First-principles data

## Ca2MgIrO6 (P21/c), (11-3) surface
r²SCAN results
E_surf: 1.35 J/m²